Formula	Case	Functional	Remark	Lower limit of the log10 uptake rate ratio (H-terminated Ge/HfO₂) at 250 °C	Lower limit of the log10 uptake rate ratio (H-terminated Ge/HfO₂) at 400 °C	Lower limit of the log10 uptake rate ratio (H-terminated Ge/HfO₂) at 550 °C	Upper limit of the log10 uptake rate ratio, H-terminated Ge vs. HfO₂, at 250 °C	Upper limit of the log10 uptake rate ratio, H-terminated Ge vs. HfO₂, at 400 °C	Upper limit of the log10 uptake rate ratio, H-terminated Ge vs. HfO₂, at 550 °C
H/Ge(100)-(2×1) (1 H per dimer atom) vs a-HfO₂ (OH density 6.7 nm⁻²)	initial uptake of MoO2Cl2 with no inhibitor, precursor partial pressure 10 Pa	transition-state theory on optB88-vdW//r2SCAN+rVV10 (no better than guessing on published processes)	r2SCAN+rVV10 missed its lab check on sticking probabilities; first steps on ideal surfaces, not a film's selectivity; one patch of a glass that a learned potential made; the limits are for a further step that takes 1 s or no time; this approach missed its lab check on selectivity	-9.8	-8.4	-7.4	-7.0	-6.3	-5.8